Computed values

- ordered Pb₂Si₀.₅Ge₀.₅ (#123): r2SCAN volume per atom 30.1 A^3/atom